Formula & Space group & Case & Method & Result \\
\hline
LuZn11 & Pm-3m & - & r²SCAN & theoretical density 8.08 g cm⁻³; energy relative to competing phases -4 meV atom⁻¹; cohesive energy of the solid 1.90 eV atom⁻¹; N(E_F) 0.21 per eV per atom \\
fct FePt & - & double counting: fixed, kelvin: 600 & r2SCAN+DMFT at 600 K with a fixed double counting & share of the density of states projected onto magnetic ions at the poorer gap edge in dynamical mean-field theory (0 if there is no gap or a wide band sets it) 0.00 % \\